Simulation summary

When cubic InPd$_{3}$ (space group Pm-3m, No. 221) (single-crystalline, (111) top surface, in-plane current with I ⟂ [10-1], specularity parameter p = 0 at all surfaces) is calculated with r2SCAN + a Boltzmann size-effect model (remark: not checked against measurements; its bulk resistivity comes from a calculation that missed its lab check), the electrical resistivity at T = 295 K for a square cross-section interconnect line with 5 nm width is 30.0 μΩ cm, the electrical resistivity at T = 295 K for a square cross-section interconnect line with 10 nm width is 20.4 μΩ cm and the electrical resistivity at T = 295 K for a square cross-section interconnect line with 20 nm width is 15.3 μΩ cm.
When Al on Zr's site in monoclinic ZrO2 (space group P21/c) is calculated with r2SCAN with HSE06 band edges (remark: may be too deep; the host's gap may be too narrow; the carriers probably lie mostly on the host's atoms; this method missed its lab check), the transition level ε(+1/-1) measured from the VBM is 1.14 eV and the transition level ε(+1/-1) measured down from the CBM is 4.07 eV.
We ran HSE06+D3(BJ) + transition-state theory with a kT/h prefactor on an O vacancy near the interface of amorphous SiO$_{2}$ on one-layer MoS$_{2}$ (2.5 Å into the amorphous SiO2 from interface 1, total charge 0, reaction: Si-Si + H2O → Si-OH + H-Si) (remark: one path at one site in one model; not checked against measurements) and found that its log10 of the ZPE-corrected reverse rate constant in s⁻¹ at 125 °C is -28.3 and its log10 of the ZPE-corrected reverse rate constant in s⁻¹ at 400 °C is -11.2.
When InMe3 adsorbed on bare β-Mo2N(001) (coverage 0.69 per nm², reacted: split into InCH3 (on Mo) and 2 × CH3 (on Mo), 2 In-C bonds opened) is calculated with rev-vdW-DF2 (remark: the same calculation in r2SCAN+rVV10 missed its lab check; the surface is metastable, as it has a lower form; other products may be lower), the reactive chemisorption energy, gas-phase reference (negative = exothermic) is -2.55 eV.
We ran rev-vdW-DF2 on r2SCAN+rVV10 geometries on one Mo atom on free-standing monolayer 1H-WSe2 with two neighbouring Se vacancies in the upper face (remark: not checked against measurements; the top is a crossing of two electronic states; from below, a trap on the path costs more to leave; assumes that the spin changes freely) and found that its penetration barrier from above, relative to the landing site is 3.68 eV.
We ran r2SCAN+rVV10 on the band of the antisymmetric N-H stretch of weakly hydrogen-bonded NH2 bonded to Si (7 modes per cell) at the reacting site before the step N-H* + MoF6 → N-MoF5* + HF on β-phase Si$_{3}$N$_{4}$ (0001) surface with areal densities of 6.0 NH$_{2}$/nm² and 6.0 NH/nm² (cell covering 1.5 square nanometres) (remark: such values missed their lab check in r2SCAN+rVV10; rough for a hydrogen-bonded group) and found that its fundamental frequency in the Morse oscillator model is 3442 1/cm.
When the reaction Si-C + CH3OH → Si-OCH3 + H-C of one molecule with one Si-C bond in hydrogenated amorphous silicon carbon nitride (SiCN:H) with 39 at.% H (model composition Si$_{36}$N$_{22}$C$_{28}$H$_{54}$) (before the molecule arrives at one representative 1.87 Å Si–C bond, attacked Si coordinated by 1 N and 3 C, leaving C by 2 H and 2 Si at 105°, 113° and 117° to that bond) is calculated with r2SCAN+rVV10 (remark: the glass is a bond-switching model), the attacked-Si Bader charge is 2.86 e and the AIM charge on the departing carbon atom is -1.46 e.
We ran RPBE//r2SCAN+rVV10 on the reaction aniline → C6H6N* + H* (by C-H scission, with the H going to the surface's N) on TiN(100) (clean surface) (cell footprint 1.16 nm²) (remark: not checked against measurements) and found that its ΔE, separated reactants → adsorbed products is 1.28 eV.
We ran LC-ωPBE-D3(BJ)/SMD//B3LYP-D4 on the HF + Si(OH)$_{3}$(AsH$_{2}$) reaction yielding SiF(OH)$_{3}$ + AsH$_{3}$ in water (1 M in pure H2O, no dissociation, no explicit solvent waters) (remark: checked against only a few measurements; the continuum hydrates HF too weakly) and found that its reaction free energy at 25 °C is -117.4 kJ mol⁻¹.
We ran r²SCAN on a nearest-neighbor $\mathrm{V_{O}}$–$\mathrm{V_{O}}$ pair in baddeleyite-type HfO$_{2}$ (lowest formation energy configuration for each q) (remark: the pair may not be bound; its two charges lie on unlike sites or axes; not checked against measurements) and found that its transition level ε(+3/+2) measured from the VBM is 2.75 eV, its pressure coefficient of the energy separation from the VBM up to the (+3/+2) level is -3 meV/GPa and its pressure coefficient of the (+3/+2) transition level relative to the conduction band, as depth below the CBM is 8 meV/GPa.
We ran RPBE//rev-vdW-DF2 on the reaction CH3CHC* → CH2CHC* + H* on Si-terminated tetragonal MoSi2(112) (remark: the surface itself rearranges) and found that its barrier height from the adsorbed reactant to the transition state is 0.60 eV.
When perovskite BaTiO$_{3}$ with 7 Ti replaced by Zr in a supercell of 8 formula units (1 SQS cell, unstressed, sp. gr. P1, a$_{pc}$ ≤ b$_{pc}$ ≤ c$_{pc}$, monodomain, 0 K, const. strain) is calculated with r2SCAN+rVV10 with PBEsol's Born charges and ε∞ (remark: this method missed its lab check; functionals disagree on whether it's polar; the cell is polar, so this may be a frozen ferroelectric's response; its symmetry isn't settled), the mean static dielectric constant ε$_{0}$ is 134, the static k-value in the a direction is 131, the static relative permittivity along the b axis is 134 and the static dielectric constant along c is 136.
We ran r2SCAN+rVV10//rev-vdW-DF2 on Rh(acac)2 adsorbed on Si-terminated MnP-type RhSi(011) (axes b < a < c) (acac: acetylacetonate) (remark: the same calculation in rev-vdW-DF2 missed its lab check) and found that its formation energy w.r.t. Rh(s) + CH$_{4}$(g) + H$_{2}$O(g) + H$_{2}$(g) is 9.04 eV.
When the decomposition Si$_{2}$Cl$_{6}$* → SiCl$_{2}$SiCl$_{3}$* + Cl* over Si-terminated IrSi(011), indexed with b < a < c is calculated with rev-vdW-DF2 (remark: this method missed its lab check), the barrier height from the adsorbed reactant to the transition state is 0.68 eV and the transition-state energy referenced to the vapor-phase reactant is 0.12 eV.
We ran DD-PBE0 on HSE06 geometries on a nearest-neighbor $\mathrm{N_{O}}$–$\mathrm{N_{O}}$ pair in monoclinic Ga$_{2}$O$_{3}$ (charge +1, spin 1/2, on the O site with 3 Ga at a mean 1.87 Å and the O site with 3 Ga at a mean 1.87 Å, about C2h symmetry, nucleus: Ga with 5 O at 1.90 to 2.08 Å and 1 N at 2.30 Å, 2.3 Å from the atom with the most spin, mean of 2 alike) (remark: this charge is never the stable one; the isotropic part lacks core polarization) and found that its Fermi contact term for ⁶⁹Ga is 66.2 MHz and its b(⁶⁹Ga) (axial hf term, A∥ = a + 2b) is 11.1 MHz.
We ran binary-encounter-Bethe (BEB) theory on Hartree-Fock orbitals with an ωB97M-V threshold on gaseous MoCl5(SH) (name: pentachloro(sulfanyl)molybdenum) (remark: not checked against measurements; Hartree-Fock's electronic state may differ from DFT's) and found that its ⟨σ$_{ion}$ v⟩ for Maxwellian electrons at kT_e = 2 eV is 3.6e-16 m³/s, its ⟨σ$_{ion}$ v⟩ for Maxwellian electrons at kT_e = 3 eV is 3.6e-15 m³/s, its ⟨σ$_{ion}$ v⟩ for Maxwellian electrons at kT_e = 5 eV is 2.7e-14 m³/s and its ⟨σ$_{ion}$ v⟩ for Maxwellian electrons at kT_e = 10 eV is 1.5e-13 m³/s.
When the gas-phase ion-pair formation e⁻ + Mg(NMe2)2 → Mg(NMe2)⁺ + NMe2⁻ + e⁻ is calculated with r2SCAN-D4//ωB97X-D3(BJ) (remark: not checked against measurements; a ground state's spin is unsure), the 0 K thermochemical limit for the reaction is 8.87 eV.
We ran optB88-vdW//rev-vdW-DF2 on the elementary step Mo(CO)$_{2}$* + * → Mo(CO)* + CO* on Si-terminated Mo$_{3}$Si(110) (remark: this method puts whole depositions too far uphill) and found that its Δ$_{r}$E for separately adsorbed species is 0.11 eV.
When C2/m β-Ga$_{2}$O$_{3}$ with 2.78% H-for-O substitution (1.6×10²¹ dopants per cm³) (ordered array of neutral impurities, 3 nearest-neighbor Ga of which 1 tetrahedral, pure host's r2SCAN lattice, local symmetry C$_{s}$, spin-orbit coupling neglected) is calculated with LAK on r2SCAN geometries (remark: not checked against measurements; another form is close in energy, and other methods may prefer it), the doping shift ΔE$_{v}$ of the lowest-energy component of the split VB edge is -0.074 eV, the spectral weight w of the lowest-lying state split from the VB edge is 27 %, the shift of the second-lowest VBM sublevel (doped − undoped) is -0.027 eV and the weight of the second-lowest split VBM level in the spectral function is 58 %.
When an F atom (bonded to Si of the surface) of reacted WF6 (split into F5W (on Co and Si) and F (on Si)) on bare CoSi2(111), ending in a Si-Co-Si trilayer (coverage 0.91 per nm²) is calculated with PBEsol ΔSCF on r2SCAN+rVV10 geometries (remark: its lab check passed, but had no case like this; other products may be lower), the E$_{B}$(F 1s) (E$_{F}$ = 0, calibrated to one experimental line) is 684.56 eV.
We ran scalar-relativistic Hartree-Fock on an isolated Li⁰–Li⁰ atom pair (lowest-lying state found, measured from the free-atom dissociation limit) (remark: not checked against measurements) and found that its two-body interaction energy at 2 Å separation is 0.594 eV and its two-body interaction energy at 2.2 Å separation is 0.197 eV.
We ran RPBE//PBE0-D3(BJ) on the gas-phase reaction Ir(EtCp)(chd) → Ir(CH3)(chd) + cyclo[C(CH2)CHCHCHCH] (chd: 1,3-cyclohexadiene) (remark: not checked against measurements) and found that its reaction enthalpy at 298 K is 236.2 kJ mol⁻¹.
When a P4mm PbTiO$_{3}$(001) slab between two SrO-terminated SrRuO$_{3}$(001) electrodes held at the same potential (17 cation planes thick, ending in TiO2, cubic perovskite SrRuO3 strained to fit the film, abrupt single-domain model, with Hf in place of all the outermost cations at its top interface, at the bottom electrode) is calculated with TASK on r2SCAN+rVV10 geometries (remark: the same calculation in r2SCAN+rVV10 missed its lab check; sensitive to spin; a band edge is near the Fermi level in r2SCAN+rVV10, so carriers may spill into the film; carriers spilled into the film in r2SCAN+rVV10, so barriers and fields reflect a pinned band edge, not the interface; includes any change in the interface's bonding), the change in electron Schottky barrier height on polarization reversal (P away from minus toward the electrode) is 2.34 eV.
We ran transition-state theory on r2SCAN-D4//PBE0-D3(BJ) on the gas-phase reaction InH2Cl → InH + HCl (remark: not checked against measurements) and found that its log10 k∞ (s⁻¹) at 200 °C is -4.6, its log10 k∞ (s⁻¹) at 300 °C is -1.4 and its log10 k∞ (s⁻¹) at 400 °C is 0.8.
When [Mg(NH$_{2}$OH)(OH)(H$_{2}$O)$_{4}$]⁺(aq) (octahedral, singlet, ligand bound by 1 amine N, protonated at O on N; ligand, in any protonation state: hydroxylamine) is calculated with ωB97M-V/SMD//B3LYP-D4 with no outer waters, the Wiberg bond index (WBI) for Mg–N(amine) is 0.10, the WBI(Mg–OH) is 0.13, the lowest Wiberg index between magnesium and an aqua ligand is 0.08 and the max Wiberg BO for Mg–aqua bonds is 0.09.
We ran transition-state theory with Eckart tunneling on CCSD(T)//ωB97X-D3(BJ) on the gas-phase abstraction AlH(CH3)2 + NH2 → AlH(CH2)(CH3) + NH3 (remark: this method's rates of abstraction were about tenfold off measurements; overstated, as the saddle lies below the reactants) and found that its common logarithm of the high-pressure limiting rate coefficient in cm³ molecule⁻¹ s⁻¹ at 100 °C is -10.1, its common logarithm of the high-pressure limiting rate coefficient in cm³ molecule⁻¹ s⁻¹ at 200 °C is -10.8, its common logarithm of the high-pressure limiting rate coefficient in cm³ molecule⁻¹ s⁻¹ at 300 °C is -11.1 and its common logarithm of the high-pressure limiting rate coefficient in cm³ molecule⁻¹ s⁻¹ at 400 °C is -11.4.
We ran HSE06-D3(BJ) on r2SCAN+rVV10 geometries on a bilayer heterojunction with a MoS$_{2}$ top layer and a polar CuGaP$_{2}$Se$_{6}$ bottom layer ((2×2) on (1×1), polar sheet strained to be commensurate, its out-of-plane polarisation away from the MoS$_{2}$ stacked on its non-Cu side) (remark: not checked against measurements) and found that its ΔV (vacuum above minus vacuum below) is -0.387 V.
When Al8Mo3 (space group C2/m) (0.2 at.% excess Al, cell with β = 101°) is calculated with r2SCAN + dilute-defect thermodynamics (remark: this method missed its lab check on diffusion in compounds), the total effective barrier to diffusion via V_Al in the a direction at 300 °C, formation and migration included is 3.86 eV and the E$_{a}$,eff(Al_i, ∥a, 300 °C), formation plus migration is 4.74 eV.
When an O vacancy in a stack of orthorhombic Hf0.5Zr0.5O2 between W(001) electrodes (orthorhombic Hf$_{0.5}$Zr$_{0.5}$O$_{2}$ side of interface 2, 4.0 Å from the outer electrode plane, site with 1 Hf and 2 Zr nearest neighbors, sheet density 7.5×10¹³ cm⁻²) is calculated with r²SCAN (remark: one site in one model; not checked against measurements), the E$_{f}$(E$_{F}$,electrode) relative to molecular O$_{2}$ is 6.18 eV, the energy change on transferring O from this site to an interstitial site within the gate metal (negative if favorable) is 5.79 eV and the ΔE for O transfer from this site to the nearest interface (negative = exothermic) is 1.19 eV.
We ran r2SCAN-D4//ωB97X-D3(BJ) on the gas-phase dissociative electron attachment e⁻ + TiF4(SMe2) → TiF3(SMe2) + F⁻ (remark: not checked against measurements) and found that its 0 K thermochemical limit for the reaction is 2.55 eV.
When t-phase Hf$_{0.5}$Zr$_{0.5}$O$_{2}$ (space group P42/nmc) with 12.5 cation% Gd and 12.5 cation% Nb (relaxed lattice parameters and positions (zero stress), one Hf$_{12}$Zr$_{12}$Gd$_{4}$Nb$_{4}$O$_{64}$ SQS, no configurational averaging) is calculated with LDA (remark: the same calculation in r2SCAN+rVV10 missed its lab check), the E − E_Pca2_1 is -18.6 meV per formula unit.
When Sc on Ga's site in CuAu-ordered GaAlAs2 (space group P-4m2) (an ordered alloy) is calculated with HSE06, the sole stable charge state is 0.00 e.